First-principles data

When SrAl$_2$Sb$_2$O$_7$ (space group R32) is calculated with r2SCAN shifted to the HSE06 gap, the refractive index perpendicular to the c axis at 589 nm is 1.91 and the refractive index along the c axis at 589 nm is 1.79. We ran r2SCAN+rVV10 shifted to the HSE06 gap on NaAg$_2$SbS$_4$ (space group I$\bar{4}$2m) and found that its refractive index perpendicular to the c axis at 589 nm is 2.81 and its refractive index along the c axis at 589 nm is 2.82. When NaOs(PO$_4$)$_2$ (space group C2/m) is calculated with r2SCAN shifted to the HSE06 gap, the n (λ = 589 nm, E at 6° to c) is 2.00, the real part of the refractive index at 589 nm with the electric field 12° off the a axis is 2.08 and the refractive index at 589 nm in a direction 10° from the b axis is 2.37. We ran r2SCAN+rVV10 shifted to the HSE06 gap on Li$_3$ZrCl$_7$ (space group Cm) and found that its real part of the refractive index at 589 nm with the electric field 20° off the a axis is 1.69, its refractive index for 589 nm light polarised parallel to the b-axis is 1.71 and its n (λ = 589 nm, E at 17° to c) is 1.72. When K$_2$CmF$_6$ (space group Immm) is calculated with r2SCAN shifted to the HSE06 gap, the refractive index along the a axis at 589 nm is 1.57, the refractive index for 589 nm light polarised parallel to the b-axis is 1.57 and the refractive index along the c axis at 589 nm is 1.63. We ran r2SCAN shifted to the HSE06 gap + spin-orbit coupling on CsCaBiCl6 (space group P312) and found that its refractive index perpendicular to the c axis at 589 nm is 1.82 and its refractive index along the c axis at 589 nm is 1.81. We ran r2SCAN shifted to the HSE06 gap on K$_5$TaO$_5$ (space group C2/c) and found that its real part of the refractive index at 589 nm with the electric field 45° off the a axis is 1.72, its refractive index for 589 nm light polarised parallel to the b-axis is 1.72 and its n (λ = 589 nm, E at 26° to c) is 1.75. When calcite-type MgCO$_3$ is calculated with r2SCAN shifted to the HSE06 gap, the refractive index perpendicular to the c axis at 589 nm is 1.71 and the refractive index along the c axis at 589 nm is 1.52. In experiments on it, the refractive index is 1.7 (trigonal, at 589 nm, in the basal plane, 293 K) and the refractive index is 1.509 (trigonal, at 589 nm, along c, 293 K).